We ran HSE06 on S on O's site next to Y on Hf's site in monoclinic HfO2 (P21/c) (remark: S_O–Y_Hf(+7) may not be converged; S_O(+8) may not be converged; a level of S_O–Y_Hf may be missing) and found that its complex binding energy (S_O[8+] + Y_Hf[-] -> (S_O-Y_Hf)[7+], > 0 is attractive) is 1.77 eV.
We ran r2SCAN on a substitutional Al impurity at the Hf site neighboring a substitutional Sr impurity at the Hf site in HfZrO4 (Pc) (ordered alloy) (remark: the host may rearrange around Al_Hf–Sr_Hf(0)) and found that its complex binding energy (Al_Hf[0] + Sr_Hf[0] -> (Al_Hf-Sr_Hf)[0], > 0 is attractive) is 1.23 eV.
We ran PBE0 on a substitutional C impurity at the B site neighboring the N vacancy in hexagonal BN (remark: C_B–v_N can rearrange into a lower defect) and found that its complex binding energy (C_B[+] + V_N[+] -> (C_B-V_N)[2+], > 0 is attractive) is -1.42 eV, its complex binding energy (C_B[+] + V_N[0] -> (C_B-V_N)[+], > 0 is attractive) is 0.92 eV, its complex binding energy (C_B[0] + V_N[0] -> (C_B-V_N)[0], > 0 is attractive) is 2.14 eV and its complex binding energy (C_B[-] + V_N[-] -> (C_B-V_N)[2-], > 0 is attractive) is 4.00 eV.
When a substitutional C impurity at the O site neighboring a substitutional Si impurity at the Ga site in monoclinic Ga2O3 is calculated with PBE0, the complex binding energy (C_O[0] + Si_Ga[+] -> (C_O-Si_Ga)[+], > 0 is attractive) is -0.15 eV, the complex binding energy (C_O[-] + Si_Ga[+] -> (C_O-Si_Ga)[0], > 0 is attractive) is 0.52 eV and the complex binding energy (C_O[2-] + Si_Ga[+] -> (C_O-Si_Ga)[-], > 0 is attractive) is 0.90 eV.
We ran r2SCAN on a substitutional F impurity at the N site neighboring a substitutional Zn impurity at the Ga site in GaN and found that its complex binding energy (F_N[2+] + Zn_Ga[-] -> (F_N-Zn_Ga)[+], > 0 is attractive) is 1.52 eV and its complex binding energy (F_N[0] + Zn_Ga[-] -> (F_N-Zn_Ga)[-], > 0 is attractive) is 0.60 eV.
We ran HSE06 on a substitutional P impurity at the Ge site neighboring a substitutional P impurity at the Ge site in zinc-blende SiGe (ordered alloy) (remark: P_Ge–P_Ge can rearrange into a lower defect) and found that its complex binding energy (P_Ge[+] + P_Ge[+] -> (P_Ge-P_Ge)[2+], > 0 is attractive) is -0.33 eV and its complex binding energy (P_Ge[+] + P_Ge[+] + e⁻ -> (P_Ge-P_Ge)[+], > 0 is attractive) is -0.07 eV.
We ran r2SCAN on a substitutional Si impurity at the Zr site neighboring a substitutional Ta impurity at the Zr site in baddeleyite (ZrO2) (remark: some electrons of Si_Zr–Ta_Zr(-2) may be the host's own; some electrons of Si_Zr(-2) may be the host's own) and found that its complex binding energy (Si_Zr[2-] + Ta_Zr[0] -> (Si_Zr-Ta_Zr)[2-], > 0 is attractive) is 0.15 eV.
When a substitutional Al atom neighboring a native C interstitial in cubic diamond (C) is calculated with HSE06 (remark: the host may rearrange around Al_C–C_i(-3)), the complex binding energy (Fermi level at the conduction band minimum, > 0 is attractive) is 2.26 eV.
We ran HSE06 on C on Al's site next to La on Al's site in α-Al2O3 (R-3c) and found that its complex binding energy (C_Al[+] + La_Al[+] -> (C_Al-La_Al)[2+], > 0 is attractive) is 1.08 eV, its complex binding energy (C_Al[+] + La_Al[0] -> (C_Al-La_Al)[+], > 0 is attractive) is 0.74 eV, its complex binding energy (C_Al[0] + La_Al[0] -> (C_Al-La_Al)[0], > 0 is attractive) is 0.98 eV and its complex binding energy (C_Al[-] + La_Al[0] -> (C_Al-La_Al)[-], > 0 is attractive) is 0.88 eV.
When Al on Si's site next to a vacancy of N in Si2N2O (Cmc21) is calculated with HSE06 (remark: Al_Si–v_N(+2) can rearrange into a lower defect; Al_Si–v_N can rearrange into a lower defect; v_N(+3) can rearrange into a lower defect; v_N can rearrange into a lower defect), the complex binding energy (Fermi level at the valence band maximum, > 0 is attractive) is 1.99 eV.
When a substitutional Ge impurity at the Si site neighboring a substitutional Ge impurity at the Si site in quartz (SiO2) (P3_221) is calculated with HSE06 (remark: Ge_Si–Ge_Si(-2) has rearranged away from the named sites; some electrons of Ge_Si–Ge_Si(-2) may be the host's own; the host may rearrange around Ge_Si–Ge_Si(-2)), the complex binding energy (Fermi level at the conduction band minimum, > 0 is attractive) is 0.39 eV.
We ran HSE06 on a substitutional Sb impurity at the Ge site neighboring a substitutional Si impurity at the Ge site in rutile GeO2 (P4_2/mnm) and found that its complex binding energy (Sb_Ge[+] + Si_Ge[0] -> (Sb_Ge-Si_Ge)[+], > 0 is attractive) is 0.08 eV.
We ran r2SCAN on Ga on Sn's site next to Zn on Sn's site in rutile SnO2 (P42/mnm) (remark: the host may rearrange around Ga_Sn–Zn_Sn(-1)) and found that its complex binding energy (Ga_Sn[-] + Zn_Sn[0] -> (Ga_Sn-Zn_Sn)[-], > 0 is attractive) is 0.21 eV.
When a substitutional Sc impurity at the Si site neighboring the Si vacancy in 4H-SiC is calculated with HSE06 (remark: Sc_Si–v_Si(0) can rearrange into a lower defect; the host may rearrange around Sc_Si–v_Si(0); Sc_Si–v_Si can rearrange into a lower defect; v_Si can rearrange into a lower defect), the complex binding energy (Sc_Si[0] + V_Si[0] -> (Sc_Si-V_Si)[0], > 0 is attractive) is 0.94 eV.
We ran PBE0 on a substitutional N impurity at the O site neighboring a substitutional Si impurity at the Sc site in cubic Sc2O3 (Ia-3) and found that its complex binding energy (N_O[4+] + Si_Sc[+] -> (N_O-Si_Sc)[5+], > 0 is attractive) is 0.43 eV, its complex binding energy (N_O[3+] + Si_Sc[+] -> (N_O-Si_Sc)[4+], > 0 is attractive) is 1.12 eV, its complex binding energy (N_O[2+] + Si_Sc[+] -> (N_O-Si_Sc)[3+], > 0 is attractive) is 0.79 eV, its complex binding energy (N_O[+] + Si_Sc[+] -> (N_O-Si_Sc)[2+], > 0 is attractive) is 0.80 eV, its complex binding energy (N_O[0] + Si_Sc[+] -> (N_O-Si_Sc)[+], > 0 is attractive) is 0.70 eV and its complex binding energy (N_O[-] + Si_Sc[+] -> (N_O-Si_Sc)[0], > 0 is attractive) is 0.78 eV.
When Hf on La's site next to interstitial H in hexagonal La2O3 (P-3m1) is calculated with r2SCAN, the complex binding energy (Hf_La[+] + H_i[+] -> (Hf_La-H_i)[2+], > 0 is attractive) is 0.46 eV and the complex binding energy (Hf_La[+] + H_i[-] -> (Hf_La-H_i)[0], > 0 is attractive) is 0.37 eV.
When a substitutional C impurity at the S site neighboring a substitutional Nb impurity at the W site in 2H-WS2 (P6_3/mmc) is calculated with HSE06, the complex binding energy (C_S[0] + Nb_W[-] -> (C_S-Nb_W)[-], > 0 is attractive) is -0.23 eV and the complex binding energy (C_S[-] + Nb_W[-] -> (C_S-Nb_W)[2-], > 0 is attractive) is -0.82 eV.
When a substitutional Nb impurity at the Mo site neighboring a substitutional Se impurity at the S site in 2H-MoS2 is calculated with HSE06, the complex binding energy (Fermi level at the valence band maximum, > 0 is attractive) is -0.04 eV, the complex binding energy (Fermi level in the middle of the gap, > 0 is attractive) is -0.04 eV, the complex binding energy (Fermi level at the conduction band minimum, > 0 is attractive) is -0.04 eV and the complex binding energy (neutral pair from neutral constituents, > 0 is attractive) is -0.04 eV.
We ran HSE06 on a substitutional Y impurity at the Al site neighboring the Al vacancy in AlN (remark: Y_Al–v_Al can rearrange into a lower defect; v_Al can rearrange into a lower defect) and found that its complex binding energy (Y_Al[0] + V_Al[0] -> (Y_Al-V_Al)[0], > 0 is attractive) is 0.19 eV, its complex binding energy (Y_Al[0] + V_Al[-] -> (Y_Al-V_Al)[-], > 0 is attractive) is 0.54 eV, its complex binding energy (Y_Al[0] + V_Al[2-] -> (Y_Al-V_Al)[2-], > 0 is attractive) is 0.65 eV and its complex binding energy (Y_Al[0] + V_Al[3-] -> (Y_Al-V_Al)[3-], > 0 is attractive) is 0.66 eV.
We ran PBE0 on Al on Si's site next to Mg on Si's site in beta-Si3N4 (P63/m) and found that its complex binding energy (Al_Si[0] + Mg_Si[0] -> (Al_Si-Mg_Si)[0], > 0 is attractive) is 0.48 eV, its complex binding energy (Al_Si[0] + Mg_Si[-] -> (Al_Si-Mg_Si)[-], > 0 is attractive) is 0.49 eV, its complex binding energy (Al_Si[-] + Mg_Si[-] -> (Al_Si-Mg_Si)[2-], > 0 is attractive) is -0.30 eV and its complex binding energy (Al_Si[-] + Mg_Si[2-] -> (Al_Si-Mg_Si)[3-], > 0 is attractive) is -1.45 eV.
When the Te vacancy neighboring H at an interstitial site in ZnTe is calculated with HSE06 (remark: the host may rearrange around v_Te–H_i(-1); v_Te–H_i can rearrange into a lower defect; v_Te can rearrange into a lower defect), the complex binding energy (Fermi level at the conduction band minimum, > 0 is attractive) is 1.49 eV.
When a substitutional Al atom neighboring a substitutional Si atom in Ge is calculated with HSE06, the complex binding energy (Al_Ge[-] + Si_Ge[0] -> (Al_Ge-Si_Ge)[-], > 0 is attractive) is -0.04 eV.
We ran HSE06 on a substitutional Au atom neighboring Na at an interstitial site in Si and found that its complex binding energy (Fermi level at the valence band maximum, > 0 is attractive) is 0.04 eV, its complex binding energy (Fermi level in the middle of the gap, > 0 is attractive) is 0.53 eV, its complex binding energy (Fermi level at the conduction band minimum, > 0 is attractive) is 1.01 eV and its complex binding energy (neutral pair from neutral constituents, > 0 is attractive) is 1.10 eV.
When Ti on Hf's site next to a vacancy of Hf in HfSiO4 (I41/amd) is calculated with HSE06 (remark: Ti_Hf–v_Hf(-5) may not be converged; v_Hf(-4) may not be converged), the complex binding energy (Fermi level at the conduction band minimum, > 0 is attractive) is -2.06 eV.